First-principles data

Formula & Symmetry & System & Functional & Result \\
\hline
Hf3TiC2N2 & P4mm & - & PBE & volume per atom 11.7 Å3/atom \\
rhombohedral ordered KCl$_{0.5}$I$_{0.5}$ & R-3m & - & LDA & computed band-gap energy 3.69 eV \\
rock-salt strontium oxide & - & (001) face, d$_{slab}$ = 15.6 Å & PBEsol & VBM depth below vacuum 3.67 eV \\
monoclinic Bi$_{3}$SbTe$_{6}$ & Cm & two-dimensional crystal, 1L & LDA & orientationally averaged effective hole mass (harmonic average) 0.412 m₀ \\